At the DFT (r2SCAN) level, LaIr (I4$_1$md) shows a magnetic moment of 0.00 Bohr magnetons per atom.